## Hf3Zr2Ge3 (P63/mcm), Ta substituting for Zr, 1 in 8
optB86b-vdW results
mean density of states in a window of roughly ±0.4 eV centred on E$_{F}$: 0.520 states/eV per atom

## Pt7Ag6 (R-3m), neutral Ag-on-Pt antisite (6-fold site), 52-atom cell
vdW-DF-cx results
mean density of states in a window of roughly ±0.4 eV centred on E$_{F}$: 0.527 states/eV per atom

## Cu$_{7}$In (Fm$\bar{3}$m), neutral Cu monovacancy (VCu) (next to 12 Cu), 32 atoms/cell
DFT (r2SCAN) results
mean density of states in a window of roughly ±0.4 eV centred on E$_{F}$: 0.273 states/eV per atom

## HfGaAl (P4/nmm), Si-on-Ga substitution (SiGa), 1/8 substitution
optB88-vdW results
mean density of states in a window of roughly ±0.4 eV centred on E$_{F}$: 0.407 states/eV per atom

## TaNb$_{4}$Si$_{3}$ (C2/c), In-on-Si substitution (InSi) (next to 8 Nb and 2 Si), 1/12 substitution
DFT (r2SCAN) results
mean density of states in a window of roughly ±0.4 eV centred on E$_{F}$: 0.536 states/eV per atom

## Mg$_{4}$La$_{3}$Sc (P4/mmm), Li-on-Mg substitution (LiMg) (9-fold site), 25% Li doping
DFT (LDA) results
mean density of states in a window of roughly ±0.4 eV centred on E$_{F}$: 1.152 states/eV per atom

## Sc$_{5}$Pd$_{4}$Si$_{6}$ (C2/m), Mg-on-Sc substitution (MgSc) (12-fold site), 1/10 substitution
mBEEF results
mean density of states in a window of roughly ±0.4 eV centred on E$_{F}$: 0.321 states/eV per atom

## Mg2Y (I41/amd), Zr substituting for Y, 1 in 8
DFT (r2SCAN) results
mean density of states in a window of roughly ±0.4 eV centred on E$_{F}$: 0.865 states/eV per atom

## Ru$_{2}$B$_{3}$ (P6$_{3}$/mmc), Bi-on-Ru substitution (BiRu), 1/16 substitution
optB86b-vdW results
mean density of states in a window of roughly ±0.4 eV centred on E$_{F}$: 0.310 states/eV per atom

## CaNi$_{4}$Ga$_{8}$ (C2/m)
DFT (LDA) results
mean density of states in a window of roughly ±0.4 eV centred on E$_{F}$: 0.370 states/eV per atom

## PtZn$_{7}$ (Fm$\bar{3}$m), Pd-on-Pt substitution (PdPt), 25% Pd doping
rev-vdW-DF2 results
mean density of states in a window of roughly ±0.4 eV centred on E$_{F}$: 0.259 states/eV per atom

## PdAg$_{3}$ (P6$_{3}$/mmc), Pt-on-Ag substitution (PtAg), 1/18 substitution
r2SCAN+SOC results
mean density of states in a window of roughly ±0.4 eV centred on E$_{F}$: 0.310 states/eV per atom

## CoPdCuSn (P3m1), Al-on-Co substitution (AlCo), 1/9 substitution
r2SCAN+rVV10 results
mean density of states in a window of roughly ±0.4 eV centred on E$_{F}$: 0.735 states/eV per atom

## MgPd$_{14}$In (P4/mmm), neutral interstitial H ($\mathrm{H_{i}}$), 32 atoms/cell
DFT (r2SCAN) results
mean density of states in a window of roughly ±0.4 eV centred on E$_{F}$: 1.077 states/eV per atom

## Ti$_{2}$RhPtCu$_{2}$Al$_{2}$ (P$\bar{4}$m2), neutral Al on the Cu site (AlCu) (site 2 of 2), 32 atoms/cell
DFT-PBEsol results
mean density of states in a window of roughly ±0.4 eV centred on E$_{F}$: 0.503 states/eV per atom

## Ca$_{2}$RuIr$_{3}$Si$_{4}$ (P$\bar{4}$m2), Y-on-Ca substitution (YCa), 1/8 substitution
DFT-PBEsol results
mean density of states in a window of roughly ±0.4 eV centred on E$_{F}$: 0.465 states/eV per atom

## Pd$_{2}$InF$_{8}$ (C2/m), neutral interstitial H ($\mathrm{H_{i}}$), 33 atoms/cell
DFT (r2SCAN) results
remark: doubtful: the average over energy may be far from the value at the Fermi level itself, and can even change the other way
mean density of states in a window of roughly ±0.4 eV centred on E$_{F}$: 0.211 states/eV per atom

## NiSbAs (Pmn2$_{1}$)
DFT (r2SCAN) results
mean density of states in a window of roughly ±0.4 eV centred on E$_{F}$: 0.375 states/eV per atom

## LaY$_{2}$ScP$_{4}$ (P2/m), neutral native Sc interstitial ($\mathrm{Sc_{i}}$), 32 atoms/cell
BEEF-vdW results
mean density of states in a window of roughly ±0.4 eV centred on E$_{F}$: 0.266 states/eV per atom

## PdCuAl$_{2}$ (P4/mmm), neutral Cu on the Pd site (CuPd), 32 atoms/cell
optB88-vdW results
mean density of states in a window of roughly ±0.4 eV centred on E$_{F}$: 0.209 states/eV per atom

## In$_{2}$AlSb$_{3}$ (P1)
DFT (r2SCAN) results
mean density of states in a window of roughly ±0.4 eV centred on E$_{F}$: 0.364 states/eV per atom

## MgPtTe (F-43m), I substituting for Te, 1 in 8
revTPSS results
mean density of states in a window of roughly ±0.4 eV centred on E$_{F}$: 0.224 states/eV per atom

## Sr$_{5}$Al$_{6}$ (P$\bar{6}$m2), neutral Sr monovacancy (VSr) (5-fold site), 33 atoms/cell
HISS results
mean density of states in a window of roughly ±0.4 eV centred on E$_{F}$: 0.554 states/eV per atom

## Sc5CSe4 (I4/m), Cl substituting for Se, 1 in 12
hybrid DFT (HSE06) results
mean density of states in a window of roughly ±0.4 eV centred on E$_{F}$: 0.393 states/eV per atom